Simulation summary

rhombohedral SbSiTe3 [R-3], temperature: 300
functional: derived from AMSET without the carriers' screening of phonons (r²SCAN's bands fitted to HSE06's, with spin-orbit coupling), and from the phonons' Boltzmann equation (r²SCAN+rVV10)
dimensionless figure of merit at 600 K, optimized over hole concentration, with the phonon thermal conductivity scaled from 300 K: 0.72

Cu3TaTe4 [P-43m], temperature: 300
functional: derived from AMSET without the carriers' screening of phonons (r²SCAN's bands fitted to HSE06's, with spin-orbit coupling), and from the phonons' Boltzmann equation (r²SCAN)
dimensionless figure of merit at 600 K, optimized over hole concentration, with the phonon thermal conductivity scaled from 300 K: 0.68

hexagonal AlTe [P6_3/mmc], temperature: 300
functional: derived from AMSET without the carriers' screening of phonons (r²SCAN's bands fitted to HSE06's, with spin-orbit coupling), and from the phonons' Boltzmann equation (r²SCAN+rVV10)
dimensionless figure of merit at 600 K, optimized over hole concentration, with the phonon thermal conductivity scaled from 300 K: 0.060

Y4NiRh3BiTe3 [R3m], temperature: 300
functional: derived from AMSET without the carriers' screening of phonons (r²SCAN's bands fitted to HSE06's, with spin-orbit coupling), and from the phonons' Boltzmann equation (r²SCAN+rVV10)
dimensionless figure of merit at 600 K, optimized over hole concentration, with the phonon thermal conductivity scaled from 300 K: 0.57

monoclinic CuMgInTe3 [Cm]
functional: derived from AMSET without the carriers' screening of phonons (r²SCAN's bands fitted to HSE06's, with spin-orbit coupling), and from the phonons' Boltzmann equation (r²SCAN+rVV10)
dimensionless figure of merit at 600 K, optimized over hole concentration, with the phonon thermal conductivity scaled from 300 K: 0.29

CdAlSbSe [R3m], temperature: 300
functional: derived from AMSET without the carriers' screening of phonons (r²SCAN's bands fitted to HSE06's, with spin-orbit coupling), and from the phonons' Boltzmann equation (r²SCAN+rVV10)
dimensionless figure of merit at 600 K, optimized over hole concentration, with the phonon thermal conductivity scaled from 300 K: 0.12

LiTlTe2 [I-42d], temperature: 300
functional: derived from AMSET without the carriers' screening of phonons (r²SCAN's bands fitted to HSE06's, with spin-orbit coupling), and from the phonons' Boltzmann equation (r²SCAN)
dimensionless figure of merit at 600 K, optimized over hole concentration, with the phonon thermal conductivity scaled from 300 K: 0.46

monoclinic Tl2CuCdScTe4 [Cm]
functional: derived from AMSET without the carriers' screening of phonons (r²SCAN's bands fitted to HSE06's, with spin-orbit coupling), and from the phonons' Boltzmann equation (r²SCAN)
dimensionless figure of merit at 600 K, optimized over hole concentration, with the phonon thermal conductivity scaled from 300 K: 1.09